Calculated properties

- Cu3AgO4 (copper silver oxide) (Pmmm): SevenNet-l3i5 (machine-learned potential) V/N 12.0 Å³/atom
- clinopyroxene magnesium metagermanate (C2/c), Sc(Mg) defect (site 2 of 2), site fraction 1/8: PET-MAD-S 1.6 (machine-learned potential) substitution energy -1.37 eV
- Y2CF2, (11-20) surface slab, ~7 Å thick, indexed on the ordered crystal's axes: DFT-PBEsol CBM depth below vacuum 1.79 eV
- In6GaSb7 (indium gallium antimonide) (C2/m), Zn(In) defect (site 1 of 3), site fraction 1/18: DFT (r2SCAN) substitution energy 0.49 eV
- Mo2Si5C7 (R3m), P(Si) defect (site 4 of 5), dopant: P, 5%: DFT (r2SCAN) cell length a 3.090 Å, length of lattice vector c 55.77 Å, mean distance between the dopant and its 4 nearest neighbours 1.834 Å, per-atom volume change ΔV/V_0 -0.358 %
- Mg2CrFeAl2O8 (Imm2): DFT-PBEsol (remark: not the ground state) mixing energy relative to MgFeAlO4 and MgCrAlO4 in the Imma structure 0.091 meV per atom, Poisson's ratio (Voigt–Reuss–Hill average) 0.340, v_L (polycrystal) 8.202 km s⁻¹, aggregate shear-wave velocity V_S 4.035 km s⁻¹, Debye temperature from elastic constants 629.0 K
- HfPdAgIn intermetallic (F-43m), Cd(In) defect, site fraction 1/8: vdW-DF (remark: doubtful: it includes the strain energy of another functional's geometry) substitution energy -0.10 eV
- SrCa2LaIr intermetallic (P2/m): BEEF-vdW N(E) within ~0.4 eV of E_F 0.759 states/eV per atom